Computed values

Formula	System	Functional	Remark	Defect level (+2/+1) above EV of a-InGa₃Zn₂O₈ [eV]	Defect level (+2/0) above EV of a-InGa₃Zn₂O₈ [eV]
an O vacancy near the interface of amorphous Al2O3 on amorphous InGa3Zn2O8	5.2 Å into the amorphous Al2O3 from interface 1, at a site bonded to 4 Al	TASK	one site in one model; one charge is only metastable; a lower structure may be missing; the same calculation in HSE06 missed its lab check	2.95	3.05